Q: What does GGA-PBEsol give for a Bi-for-Ge substitution in monoclinic GeN₄Si₂ in Cc (1 of 4 replaced)?
A: The lattice constant a is 6.603 Å, the lattice constant b is 9.543 Å, the lattice constant c is 5.750 Å, the mean distance from the doped site to its 4 nearest neighbours is 2.155 Å and the change in volume per atom is 4.898 %.

Task: estimate the HSE result for Cd2AsCl in P3m1.
Answer: computed band gap 0.00 eV

Task: estimate the r²SCAN result for a neutral Hf vacancy (site 2 of 2) in orthorhombic Hf₂O₈SiSn in Imm2 (supercell size: 24 atoms).
Answer: net spin moment of the cell 4 μB and largest spin moment on one atom 0.401 μB

Q: What does GGA-PBEsol give for orthorhombic ordered W₀.₅Mo₀.₅Si₂(010) surface in Cmmm (11.7 Å thick film)?
A: The work function is 4.49 eV.